α-cristobalite SiO$_2$(101) surface with 4.9 single silanol groups per nm², band of the C-C stretch of CH bonded to two C and Hf (the lower in wavenumber of 2 such; one mode per cell) at the reacting site before the step O-Hf(C5H5)(OH)2* + H2O → O-Hf(OH)3* + CpH (earlier: HfCp(NMe2)3 binds at O-H and loses NMe2 as HNMe2, then H2O replaces the grafted group's NMe2 with OH, releasing HNMe2 (twice)), simulation cell of 1.6 nm² by GGA-PBEsol (remark: not checked against measurements) => infrared intensity per cell for polarization perpendicular to the surface 0.6 km/mol
($\bar{1}$11) facet of monoclinic HfO$_2$ hydroxylated to 2.3 terminal and 2.3 bridging OH sites per nm², band of the Si-C stretch of CH2 bonded to C and Si (one mode per cell) at the reacting site after the step O-H* + Si(nPr)Cl3 → O-Si(nPr)Cl2* + HCl, simulation cell of 1.3 nm² by rev-vdW-DF2 (remark: not checked against measurements; the product may have lower forms) => infrared intensity per cell for polarization perpendicular to the surface 8.8 km/mol
Si(100)-(2×1), with one H on each dimer atom, band of the rock of CH3 bonded to O (4 modes per cell) at the reacting site after the step Si-H* + Si(nPr)(OMe)3 → Si-Si(nPr)(OMe)2* + MeOH, 1.2 nm² cell by rev-vdW-DF2 (remark: not checked against measurements; the product may have lower forms) => infrared intensity per cell for polarization perpendicular to the surface 1.2 km/mol
bare Ru(0001), band of the umbrella of CH3 bonded to three Ru (one mode per cell) at the reacting site after the step NMe2* → NMe* + CH3* (earlier: NMe2 is adsorbed alone), 1.0 nm² cell by GGA-PBEsol (remark: not checked against measurements; the product may have lower forms) => infrared intensity per cell for polarization perpendicular to the surface 20 km/mol
hydroxylated α-Al$_2$O$_3$(0001) slab bearing 15.3 bridging OH per square nanometer of surface, band of the antisymmetric Al-O stretch of O bonded to two Al and Hf (mixed with the skeletal bend at Hf bonded to Cl and three O; 3 modes per cell) at the reacting site after the step O-H* + (O)2HfCl2* → (O)3HfCl* + HCl (earlier: HfCl4 binds at O-H and loses Cl as HCl, then the grafted group loses Cl as HCl to another O-H), simulation cell of 1.4 nm² by rev-vdW-DF2 (remark: not checked against measurements; the product may have lower forms; less sure, as it couples to atoms that were held) => infrared intensity per cell for polarization perpendicular to the surface 8.6 km/mol
(0001)-oriented β-Si$_3$N$_4$ with 6.0 NH$_2$ and 6.0 NH surface species per nm², band of the symmetric C-H stretch of CH2 bonded to two C (one mode per cell) at the reacting site after the step N-H* + Ru(EtCp)(dmpd) → N-Ru(EtCp)* + Hdmpd (dmpd = 2,4-dimethylpentadienyl), simulation cell of 1.5 nm² by r2SCAN+rVV10 (remark: not checked against measurements; the product may have lower forms) => infrared intensity per cell for polarization perpendicular to the surface 19 km/mol
amorphous InGaZnO$_4$ surface with 6.9 OH groups per nm², band of the skeletal bend at SiH2 bonded to N and O (mixed with the skeletal bend at N bonded to two C and Si; N-Si stretch of SiH2 bonded to N and O; one mode per cell) at the reacting site before the step O-H* + O-SiH2(NEt2)* → (O)2SiH2* + HNEt2 (earlier: SiH2(NEt2)2 binds at O-H and loses NEt2 as HNEt2), simulation cell of 1.2 nm² by rev-vdW-DF2 (remark: not checked against measurements; one small patch, and a learned potential made the glass) => infrared intensity per cell for polarization perpendicular to the surface 0.3 km/mol
bare Mo(110) surface, band of the antisymmetric C-H stretch of CH2 bonded to C and S (mixed with the antisymmetric C-H stretch of CH3 bonded to C; one mode per cell) at the reacting site after the step EtSH → SEt* + H* (EtSH dissociates at a bond to H), simulation cell of 1.1 nm² by GGA-PBEsol (remark: not checked against measurements; the product may have lower forms) => infrared intensity per cell for polarization perpendicular to the surface 0.1 km/mol
hydroxylated monoclinic ZrO2(001), with 7.5 bridging OH per nm², band of the bend of OH bonded to two Zr (the highest in wavenumber of 4 such; 4 modes per cell), 1.1 nm² cell by HSE06-D3(BJ) (remark: not checked against measurements) => infrared intensity per cell for polarization perpendicular to the surface 10 km/mol